Computed values

gaseous BiI3⁻, doublet, anion of: bismuth triiodide | ωB97X-D3(BJ) | minimum center–ligand bond length r(Bi–I) 2.783 angstrom | longest center-to-ligand Bi–I distance 2.975 angstrom | min ∠I-Bi-I 100 deg | maximum bond angle θ(I-Bi-I) 160 deg